formula; symmetry; system; theory; capacity on filling it with Li [mAh/g]
GeV₄O₈; F4̄3m; element: Li; derived from the filling of voids (a learned potential's choice of filling); 65
vanadium(V) oxide; Imm2; element: Li; r²SCAN; 142
NbO2; P21/c; element: Li; r²SCAN; 104
V₄O₅; I4/m; element: Li; derived from the filling of voids (a learned potential's choice of filling); 92